Simulation summary

ωB97M-V//ωB97X-D3(BJ) predicts that the gas-phase dissociation MoMeCl → MoMe + Cl (remark: not checked against measurements) has a bond dissociation energy at 0 K of 4.10 eV.
r²SCAN-D4//ωB97X-D3(BJ) predicts that the gas-phase bond fission of GaCl(OH<sub>2</sub>) yielding Ga(OH<sub>2</sub>) + Cl (remark: not checked against measurements) has a bond dissociation energy at 0 K of 4.88 eV.